Simulation summary

1. BaNi5P3 in Cmcm, orthorhombic: r2SCAN plasma frequency 2.59 eV, rms Fermi velocity 2.56 ×10⁵ m/s, resistivity times mean free path 20.7 ×10⁻¹⁶ Ω m², lowest plasma frequency 2.02 eV, highest plasma frequency 3.19 eV, resistivity times mean free path along best axis 14.5 ×10⁻¹⁶ Ω m²
2. BiSn4Se7 in Cm: r2SCAN+rVV10 plasma frequency 1.66 eV, rms Fermi velocity 2.68 ×10⁵ m/s, resistivity times mean free path 53.3 ×10⁻¹⁶ Ω m², lowest plasma frequency 0.78 eV, highest plasma frequency 2.04 eV, resistivity times mean free path along best axis 36.9 ×10⁻¹⁶ Ω m²
3. Y2WIr3 in P63/mmc, hexagonal: r2SCAN plasma frequency 3.88 eV, rms Fermi velocity 3.69 ×10⁵ m/s, resistivity times mean free path 13.1 ×10⁻¹⁶ Ω m², lowest plasma frequency 3.05 eV, highest plasma frequency 5.14 eV, resistivity times mean free path along best axis 7.81 ×10⁻¹⁶ Ω m²
4. Sr2NiAuIn4 in Amm2, orthorhombic: r2SCAN plasma frequency 4.18 eV, rms Fermi velocity 6.25 ×10⁵ m/s, resistivity times mean free path 18.7 ×10⁻¹⁶ Ω m², lowest plasma frequency 3.58 eV, highest plasma frequency 4.54 eV, resistivity times mean free path along best axis 16.7 ×10⁻¹⁶ Ω m²
5. YZrRuIr in P4mm, tetragonal: r2SCAN plasma frequency 3.52 eV, rms Fermi velocity 5.90 ×10⁵ m/s, resistivity times mean free path 25.7 ×10⁻¹⁶ Ω m², lowest plasma frequency 3.45 eV, highest plasma frequency 3.65 eV, resistivity times mean free path along best axis 24.9 ×10⁻¹⁶ Ω m²
6. Pd8Zn2P in P4/mmm, tetragonal: r2SCAN plasma frequency 4.40 eV, rms Fermi velocity 4.50 ×10⁵ m/s, resistivity times mean free path 13.4 ×10⁻¹⁶ Ω m², lowest plasma frequency 4.26 eV, highest plasma frequency 4.48 eV, resistivity times mean free path along best axis 13.2 ×10⁻¹⁶ Ω m²
7. FeRhPt in Cmcm, orthorhombic: r2SCAN plasma frequency 4.63 eV, rms Fermi velocity 4.40 ×10⁵ m/s, resistivity times mean free path 12.1 ×10⁻¹⁶ Ω m², lowest plasma frequency 3.62 eV, highest plasma frequency 5.14 eV, resistivity times mean free path along best axis 9.19 ×10⁻¹⁶ Ω m²
8. GaSn in Pm-3m: r2SCAN plasma frequency 11.45 eV, rms Fermi velocity 15.6 ×10⁵ m/s, resistivity times mean free path 6.04 ×10⁻¹⁶ Ω m²
9. Ag5In3 in C2/c, monoclinic: r2SCAN plasma frequency 6.25 eV, rms Fermi velocity 10.7 ×10⁵ m/s, resistivity times mean free path 14.3 ×10⁻¹⁶ Ω m², lowest plasma frequency 5.97 eV, highest plasma frequency 6.51 eV, resistivity times mean free path along best axis 13.4 ×10⁻¹⁶ Ω m²
10. Sr10Bi4O3 in I4/mmm, tetragonal: r2SCAN+rVV10 plasma frequency 2.21 eV, rms Fermi velocity 3.86 ×10⁵ m/s, resistivity times mean free path 40.7 ×10⁻¹⁶ Ω m², lowest plasma frequency 0.94 eV, highest plasma frequency 2.63 eV, resistivity times mean free path along best axis 29.1 ×10⁻¹⁶ Ω m²
11. NdCoAl4 in Pmma, orthorhombic: r2SCAN plasma frequency 1.99 eV, rms Fermi velocity 3.27 ×10⁵ m/s, resistivity times mean free path 47.6 ×10⁻¹⁶ Ω m², lowest plasma frequency 1.83 eV, highest plasma frequency 2.07 eV, resistivity times mean free path along best axis 43.0 ×10⁻¹⁶ Ω m²
12. CaAg3O4 in Pm-3n, cubic: r2SCAN plasma frequency 2.97 eV, rms Fermi velocity 3.63 ×10⁵ m/s, resistivity times mean free path 20.6 ×10⁻¹⁶ Ω m²